[HSE06] Ta-Mo compound Ta₇Mo (space group P2/m), niobium atom occupying a tantalum lattice site (Nb_Ta) (site 2 of 4), 1 in 28: DOS within ~0.4 eV of EF = 0.930 states/eV per atom